Calculated properties

| Compound | Theory | Remark | Result |
|---|---|---|---|
| interstitial H in amorphous Sn-Zn-O with an Sn/Zn atomic ratio of 1/1 | DFT-HSE06 | a learned potential made the glass; not checked against measurements; only 5 of 18 sites gave a value; in r2SCAN it would probably ionise first at most sites; a larger cell would probably lower r2SCAN's barrier at some sites | σ over sites of the lowest single-hop barrier for metal-bonded H to hydroxyl, charge -1 0.25 eV |
| Cl on O's site in amorphous Ga-Zn oxide (Ga:Zn = 2:1) | DFT-r2SCAN | a learned potential made the glass; not checked against measurements; a lower hop is often missed; one hop doesn't show how mobile it is | standard deviation over sites of the lowest single-hop barrier for Cl migration, charge +1 0.84 eV |